{"formula": "the aqueous cleavage of the Al-O bond of AlF2(H2O)-OAl(OH)2(H2O) (a cluster model of Al2O3) by OH⁻", "case": "3 further explicit waters, etchant at 1 mol/L, hydrolysis", "xc": "PBE0-D3(BJ)/SMD//B3LYP-D4", "remark": "this method missed its lab check; the change with temperature is unreliable; the metal has fewer neighbors than in many solids, so may react far more easily than its film; the metal may hold too few waters; ωB97M-V's barriers on metals are below measured ones; forms with a further bridge, which can be much lower, were left out", "log10 of the Eyring rate constant per bond (s⁻¹) at 80 °C and 1 M etchant": 11.4}
{"formula": "dissociation of adsorbed RuOF4 into adsorbed RuF4 and O on B-precovered Ru(0001) (23.6 B atoms per nm²)", "case": "1.02 nm² cell", "xc": "rev-vdW-DF2", "remark": "the layer has a lower arrangement that the search missed; the surface itself rearranges; the layer rearranges into a higher form than its reference, and a lower one may exist; the search may have missed a lower arrangement of the layer; further bonds break past the saddle", "Ru–O distance in the transition state, breaking bond [angstrom]": 3.25, "magnitude of the TS imaginary frequency with the slab atoms held fixed [cm^-1]": 28, "net charge on the adsorbate at the saddle point (Bader partitioning) [e]": -2.73, "zero-point energy contribution to the forward activation barrier [eV]": -0.01}
{"formula": "the transition state of the gas-phase ligand exchange TiH(N(CH3)2)2Cl + SiH4 → TiH2(N(CH3)2)2 + SiH3Cl", "case": "singlet path, step 1 of 2", "xc": "ωB97X-D3(BJ)", "magnitude of ν_imag [cm^-1]": 51, "bond length d_Ti–Si of the additional bond between the two reacting species [angstrom]": 3.04, "MBO of the extra Ti–Si bond between the two reactants": 0.22, "Hirshfeld charge of the first reactant fragment [e]": 0.12}
{"formula": "diffusion of the interstitial C along the coincidence interface of RuAl(110) with O-terminated α-quartz SiO2(0001)", "case": "matched at 10:6 surface cells, rotated by 0°, SiO2 strained by 1.1% and -1%", "xc": "DFT-PBEsol", "remark": "the same calculation in r2SCAN missed its lab check; an idealized interface; some host atoms leave their sites in the lowest form; not relaxed in its magnetic state; the interface was relaxed in a higher electronic state", "segregation energy referenced to the identical defect in bulk RuAl (negative values favor segregation) [eV]": -0.56}
{"formula": "Mo(110), with half a layer of O in threefold hollows (2×1)", "case": "band of the Si-O stretch of O bonded to three Mo and Si (mixed with the symmetric Mo-O stretch of O bonded to three Mo and Si; one mode per cell) at the reacting site after the step SiMe3(NMe2) → SiMe3* + NMe2*, 1.1 nm² cell", "xc": "rev-vdW-DF2", "remark": "the product may have lower forms", "mean bond length ⟨r⟩ of the stretching bonds [angstrom]": 1.729}
{"formula": "first transition state in the aqueous oxidation of the Si-H bond of Si(OH)-H on an edge of a ten-atom cage cut from silicon and capped with H, as on a (100) face (a cluster model of silicon) by H2O2 with HCl", "case": "3 further explicit waters, etchant at 1 mol/L, its parts already together, multistep oxidation; at this point: Si-O forms and H transfer", "xc": "B3LYP-D4/C-PCM", "internuclear distance of the scissile Si–H bond to the leaving group [angstrom]": 1.468, "magnitude of the imaginary frequency ν‡ [cm^-1]": 504, "forming Si–O bond distance [angstrom]": 2.504, "forming bond–leaving group bond angle [deg]": 73}
{"formula": "β-silicon carbide", "case": "vanadium-for-Si substitution, 3C polytype, charge -1, spin 1, about Td symmetry, nucleus: V with 4 C at 2.02 Å, part of the defect and with the most spin", "xc": "DD-PBE0 on HSE06 geometries", "remark": "transition-metal guests' couplings missed their lab check; the orbital term is left out, and may be large", "isotropic ⁵¹V hyperfine coupling constant [MHz]": -65.5, "dipolar ⁵¹V hyperfine coupling T (A∥ = a_iso + 2T) [MHz]": 0.00}
{"formula": "orthorhombic Hf0.5Zr0.5O2 sandwiched between two TiN(111) electrodes", "case": "added N atom (bonded to 3 Ti at 2.13 to 2.17 Å and 2 Zr at 2.17 to 2.27 Å; 1.4 Å outside the electrode's outer plane that the polarization points towards) at interstitial N (1.4 Å outside the electrode's outer plane that the polarization points towards) in a stack", "xc": "LAK ΔSCF on r2SCAN geometries", "remark": "atoms' shifts narrowly missed their lab check; one small model of the interface; the stack's own moments are left out", "N 1s BE (vs. EF, calibrated to one measured line) [eV]": 396.85, "N 1s core-level shift relative to the mean binding energy inside the defect-free electrode [eV]": -0.14}